Calculated properties

Ti₁₂Mo₄N₁₅ (I4/mmm) was studied in DFT (r2SCAN), where its calculated band gap equals 0.00 eV.
Na26GaNb7O32 (P1) was studied in hybrid DFT (HSE06), where its calculated band gap equals 4.61 eV.
Within HSEsol, Rb₈WMo₈Sb₆TeO₄₈ (C2) is found to have a calculated band gap of 1.39 eV.
Within hybrid DFT (HSE06), MnGeO4 (Cmmm) is found to have a calculated band gap of 2.53 eV.
Within r2SCANh, La2Te2S (Cmc21) is found to have a calculated band gap of 2.07 eV.
Ba₆Ca₆Mg(CO₃)₁₃ (R3) was studied in DD-r2SCANH with spin-orbit coupling, where its calculated band gap equals 8.97 eV.
Within r2SCAN+rVV10, LiB₂₂N₂₂ (P1̄) is found to have a calculated band gap of 0.00 eV.
LiAgBeGeS₄ (Pc) was studied in hybrid DFT (HSE06), where its calculated band gap equals 3.17 eV.
Li₃HfSnN₃ (P3m1) was studied in r2SCAN+rVV10, where its calculated band gap equals 0.39 eV.
GaB6 (P-3m1) was studied in DFT (r2SCAN), where its calculated band gap equals 0.00 eV.
Within an optimally tuned hybrid with spin-orbit coupling, ZnTeO₄ (P2₁/c) is found to have a calculated band gap of 3.20 eV.
Within hybrid DFT (HSE06), GaPaO₄ (I4₁/a) is found to have a calculated band gap of 4.71 eV.
HfV₂₆ (Im3̄m) was studied in DFT (r2SCAN), where its calculated band gap equals 0.00 eV.
Within hybrid DFT (HSE06), RbAlAs₂S₅ (P1) is found to have a calculated band gap of 2.65 eV.
Within hybrid DFT (HSE06), CuBe₂InSe₄ (I4̄) is found to have a calculated band gap of 2.11 eV.
BaLuCuS3 (Cmcm) was studied in hybrid DFT (HSE06), where its calculated band gap equals 2.07 eV.
Ce₃BiGe₄O₁₆ (C2) was studied in hybrid DFT (HSE06), where its calculated band gap equals 0.21 eV.
AlAsS₃ (Cmc2₁) was studied in hybrid DFT (HSE06), where its calculated band gap equals 2.17 eV.
Within hybrid DFT (HSE06), NaF₂ (Pnnm) is found to have a calculated band gap of 4.29 eV.
Within DFT (r2SCAN), TcGe2 (I4/mmm) is found to have a calculated band gap of 0.00 eV.
NH₄Mo₇S₁₄·3NH₃ (P3) was studied in r2SCAN+rVV10, where its calculated band gap equals 0.00 eV.
Tl4WO5 (I4) was studied in hybrid DFT (HSE06), where its calculated band gap equals 2.60 eV.
Mn₄As₃Te (Cmmm) was studied in DFT (r2SCAN), where its calculated band gap equals 0.00 eV.
Gd₄Al₂O₉ (P2₁/c) was studied in hybrid DFT (HSE06), where its calculated band gap equals 5.76 eV.